Compound, Space group, Method, Calculated VBM–CBM gap [eV]
Ga4NP2Sb, P-4m2, LAK, 0.24